compound; space group; theory; mean first-shell distance at the Ti site [angstrom]
W5Ti3; #6; DFT-r2SCAN; 2.910